Simulation summary

Within rev-vdW-DF2, a sheet of 2H-WTe2 (P63/mmc) (3 layers) is found to have an E_vac − E_CBM of 3.92 eV.
Within GGA-PBEsol, Ge2 Sn1 Te3 (#8) is found to have a length of lattice vector a of 14.13 Å, a b of 4.247 Å, a cell length c of 6.082 Å, a crystal density of 6.468 g/cm3, an average nearest-neighbour interatomic distance of 2.871 Å and a conventional unit cell angle β of 114.6 °.
C7 N1 Zr8 (#225) was studied in WC (remark: doubtful: it includes the strain energy of another functional's geometry), where its energy relative to the composition-weighted average of ZrN and ZrC in their Fm-3m forms equals -22.76 meV/atom.
Within PW91, an ordered In0.5Al0.5N(110) slab (#122) (d_slab = 6.6 Å) is found to have a VBM depth below vacuum of 5.29 eV.